Simulation summary

rev-vdW-DF2 gives atomic H adsorbed on Ir(211) precovered with 3.7 O per nm² (1.09 nm² cell) a shortest bond from adsorbate H to surface Ir of 1.78 Å.